First-principles data

With r²SCAN+U, we obtain for monoclinic MgV$_3$O$_9$ (C2/c) an energy of a vacancy of O in a face of -0.13 eV.